DFT results

r2SCAN+rVV10 gives a film of scandium fluoride (100) on PZT 50/50 (110) [perovskite (100)] a work of separation of 1.28 J/m², a shortest distance across of 1.98 Å and an interface dipole of 2.67 eV. r2SCAN+rVV10 predicts that P-3m1 SnS2(0001) on R-3m Sb2Te2Se(0001) has a work of separation of 0.236 J/m², a shortest distance across of 3.59 Å and an interface dipole of 0.397 eV. r2SCAN+rVV10 predicts that a film of hexagonal gallium nitride (10-10) on silver aluminate (11-20) has a work of separation of 2.23 J/m², a shortest distance across of 1.88 Å and an interface dipole of 0.895 eV. r2SCAN+rVV10 gives F-43m BeS(110) on P42/mnm TiO2(100) a work of separation of 0.324 J/m², a shortest distance across of 1.59 Å and an interface dipole of 0.302 eV. r2SCAN+rVV10 gives a film of YCu5(0001) on hexagonal boron nitride (0001) (remark: this method failed a lab check: work of separation) a work of separation of 0.492 J/m². r2SCAN+rVV10 predicts that a film of SrMg2N2(0001) on zinc selenide (110) has a work of separation of 0.654 J/m², a shortest distance across of 1.91 Å and an interface dipole of -1.25 eV. r2SCAN+rVV10 gives I4/mmm In(101) on P-3m1 MgI2(0001) (remark: this method failed a lab check: work of separation) a work of separation of 0.245 J/m². r2SCAN+rVV10 gives R-3c TeO3(0001) on P63/mmc MoSe2(0001) a work of separation of 0.770 J/m², a shortest distance across of 1.67 Å and an interface dipole of 3.04 eV. r2SCAN+rVV10 predicts that a film of titanium(0001) on gallium antimonide (111)A, lattice match 2 (remark: this method failed a lab check: work of separation) has a work of separation of 2.80 J/m². r2SCAN+rVV10 predicts that a film of sodium bromide (100) on RbLaO2(10-14) has a work of separation of 0.264 J/m², a shortest distance across of 2.28 Å and an interface dipole of 0.369 eV. r2SCAN+rVV10 predicts that a film of barium metaniobate (010) on LuNiSb(110) has a work of separation of 1.31 J/m², a shortest distance across of 1.98 Å and an interface dipole of -0.0131 eV. r2SCAN+rVV10 predicts that a film of holmium(10-11) on hexagonal silicon nitride (10-10) (remark: this method failed a lab check: work of separation) has a work of separation of 3.55 J/m².